DFT results

* In$_{2}$GaAlO$_{6}$ (R3), (0001)-plane biaxial strain: +0.8%: WC electron effective mass 0.19 m_e
* Pb2ZnSe3 (P-3m1): PBEsol (remark: doubtful) density of states within about 0.2 eV of the Fermi level 0.016 states/eV per atom
* Sn$_{3}$SiC$_{2}$ (P3m1), (0001)-plane biaxial strain: +2.4%: rVV10 density of states within about 0.2 eV of the Fermi level 0.316 states/eV per atom, energy relative to the unstrained cell 13.36 meV/atom, mean in-plane stress, positive in tension 4.219 GPa
* Sc2InN3 (P-3m1), +1% biaxial strain in the (10-10) plane: r2SCAN+D3(BJ) mean electronic relative permittivity 8.531, long-wavelength refractive index (mean over directions) 2.921
* NbP (I41md), +2% biaxial strain in the (001) plane: PET-MAD-S 1.6+D3(BJ) (machine-learned potential) energy relative to the unstrained cell 12.23 meV/atom, mean in-plane stress, positive in tension 6.072 GPa
* CoCu$_{2}$ (Fm$\bar{3}$m): PET-OMat-S (machine-learned potential) longitudinal speed of sound in a polycrystal 4.058 km/s, transverse speed of sound in a polycrystal 1.223 km/s, elastic Debye temperature 172.8 K
* Fe$_{2}$PtCo (Cmmm): r2SCAN magnetic moment 2.0 μB/atom
* TaVSi$_{4}$ (P2), +3% equibiaxial strain in (001), other strain components zero: r2SCAN computed band gap 0.0 eV